ZrSnSe2S2 (space group Pmn21); r²SCAN+rVV10; computed Eg (1L) 0.33 eV; computed minimum vertical band gap of the free-standing layer 1.17 eV; computed monolayer band gap with spin-orbit coupling 0.31 eV
C₂H₆CuISe (space group P2₁/c); HSE06; computed Eg (1L) 4.07 eV